DFT results

Q: What does DFT-r2SCAN give for tetragonal Li$_{3}$IrO$_{3}$ (P4$_{2}$/mnm, No. 136)?
A: The formation energy from the elements is -1.59 eV per atom.

Q: What does DFT-r2SCAN give for Cs2K2LiInSn3 (Cc)?
A: The mass per unit volume is 3.70 g cm⁻³, the ΔE vs. competing phases is 11 meV atom⁻¹ and the crystal binding energy relative to isolated atoms is 2.22 eV per atom.

Q: What does DFT-r2SCAN give for CoInSn2 (P21/m) (remark: the magnetic order is undecided)?
A: The total magnetic moment per atom is 0.23 Bohr magnetons per atom.

Q: What does r2SCAN+rVV10 give for tetragonal Ba$_{4}$Bi$_{2}$O (I4mm, No. 107)?
A: The mass per unit volume is 6.29 g cm⁻³, the ΔE vs. competing phases is -60 meV atom⁻¹ and the crystal binding energy relative to isolated atoms is 4.14 eV per atom.